DFT results

## C15H14FNO2 (C2)
HSE06 results
calculated direct band gap: 3.75 eV
calculated fundamental gap including spin–orbit effects: 3.54 eV